Computed values

Ca6AlCr3Si6O24 in C2/c | r²SCAN+U | electrons per atom (filled shells, Al 3p) 0.7 | band centre from the valence band top (filled shells, Al 3p) -5.14 eV | electrons per atom (filled shells, Cr 3d) 4.1 | band centre from the valence band top (filled shells, Cr 3d) -2.08 eV | electrons per atom (filled shells, Si 3p) 0.9 | band centre from the valence band top (filled shells, Si 3p) -4.89 eV
Na<sub>2</sub>AgPbF<sub>6</sub> in R3 | r²SCAN | electrons per atom (filled shells, Ag 4d) 9.7 | band centre from the Fermi level (filled shells, Ag 4d) -1.62 eV | electrons per atom (filled shells, Pb 6s) 1.6 | band centre from the Fermi level (filled shells, Pb 6s) -5.68 eV | electrons per atom (filled shells, Pb 6p) 0.7 | band centre from the Fermi level (filled shells, Pb 6p) -4.62 eV
TlBiSe2 in R-3m | r²SCAN+rVV10 | electrons per atom (filled shells, Tl 6s) 1.9 | band centre from the valence band top (filled shells, Tl 6s) -4.93 eV | electrons per atom (filled shells, Tl 6p) 1.0 | electrons per atom (filled shells, Bi 6s) 2.0 | band centre from the valence band top (filled shells, Bi 6s) -10.61 eV | electrons per atom (filled shells, Bi 6p) 2.3
BaAl4 in I4/mmm | r²SCAN | electrons per atom (filled shells, Ba 5p) 5.9 | band centre from the Fermi level (filled shells, Ba 5p) -13.66 eV | electrons per atom (filled shells, Al 3p) 2.4 | band centre from the Fermi level (filled shells, Al 3p) -2.96 eV